Calculated properties

Crystal  Functional  Remark  ρ (insulator) [g cm⁻³]  Optical permittivity of the dielectric
amorphous Si0.8Ga0.2O1.38N0.35/Ga2AsSb  r²SCAN  a learned potential made the glass; this method failed its lab check  2.655  2.536
amorphous SiO1.45N0.36/monolayer WSe2  r²SCAN  a learned potential made the glass; this method failed its lab check  2.407  2.474
amorphous Mg0.8Ta0.2O1.3/GaN  r²SCAN  a learned potential made the glass  4.536  3.135
amorphous Si0.8Ga0.2O1.9 on monolayer WS2  r²SCAN  a learned potential made the glass; this method failed its lab check  2.540  2.227
amorphous Al0.6Ta0.4O1.9/4H-SiC  r²SCAN  a learned potential made the glass  4.990  3.123
amorphous Si0.7Al0.3O1.85/GaAs  r²SCAN  a learned potential made the glass; this method failed its lab check  2.286  2.199
amorphous Zr0.9Y0.1O1.95 on AlGaAs2  r²SCAN  a learned potential made the glass; this method failed its lab check  5.237  4.391
amorphous Ta0.7Al0.3O2.2/4H-SiC  r²SCAN  a learned potential made the glass  5.950  3.362